Calculated properties

DFT (PBEsol) predicts that O4 Sb1 Tl1 in Cmmm has an E_form of -1.06 eV per atom. hybrid DFT (HSE06) gives Si substituting for Sn in SrSnO3 in R-3c (1 in 8) (remark: doubtful: it includes the strain energy of another functional's geometry) a substitutional energy of -2.24 eV. SevenNet-0 (machine-learned potential) gives O1 S2 Y2(001) in P21/c (6.7 Å film) a surface formation energy of 0.73 J m-2. HISS gives a neutral Sr interstitial in Sr5InGa5 in P-6m2 (33-atom cell) a mean density of states in a window of roughly ±0.4 eV centred on E_F of 0.383 states/eV per atom. DFT (PBEsol) gives a neutral titanium vacancy (V_{Ti}) (next to 2 Al and 10 Ti) in Al1 Ti7 in Fm-3m (32-atom cell) a mean density of states in a window of roughly ±0.4 eV centred on E_F of 1.463 states/eV per atom. PET-OMat-S (machine-learned potential) predicts that Lu3 Ni1 Ru2 in P4/mmm has a C44 of 38.64 GPa, a Poisson's ratio ν_H in the Hill approximation of 0.306, a polycrystalline longitudinal elastic wave velocity v_l of 3.897 km/s, a transverse elastic wave velocity in the polycrystal of 2.058 km/s and a Debye temperature from elastic constants of 260.2 K. TASK predicts that a thin film exposing the (10-10) face of Au1 Ir2 Mg3 Y3 (about 13 Å thick (on the ordered crystal's own axes)) has an E_vac − E_F of 2.45 eV. DFT (LDA) predicts that Ir1 Ni1 O4(110) in I41md (6.6 Å film) has a calculated band-gap energy of 0.00 eV. r²SCAN+SOC gives N2 Nb1 Y1 in Pnma an average volume per atom of 12.6 Å³/atom. DFT (PBEsol) predicts that a neutral sulfur vacancy (V_{S}) (next to 1 Ga and 3 In) in Ga1 In5 S8 in I-4 (28-atom cell) has a mean density of states in a window of roughly ±0.4 eV centred on E_F of 0.194 states/eV per atom. Experiment gives AgSbS2 (phase not stated) a formation enthalpy of -103 kJ/mol (298 K, EMF). PET-MAD-S 1.6 (machine-learned potential) gives AgSbS2 (silver antimony disulfide) in Pnma an E_form of -0.27 eV per atom. DFT (r2SCAN) predicts that a neutral Ca interstitial in Ca2Ag4Al5 in Fmmm (33-atom cell) has a mean density of states in a window of roughly ±0.4 eV centred on E_F of 0.321 states/eV per atom.